Calculated properties

| Formula | Case | Method | Remark | Δ‡G at 25 °C (greatest increase from the reactants or any preceding local minimum) [kJ mol⁻¹] | log10(k_Eyring/s⁻¹) per bond at 25 °C in pure water |
|---|---|---|---|---|---|
| aqueous hydrolysis of Si(OH)F₂-OH at the Si–O linkage | associative reaction in pure water with 3 more waters included explicitly | LC-ωPBE-D3(BJ)/SMD//B3LYP-D4 | this method missed its lab check | 30.7 | 7.4 |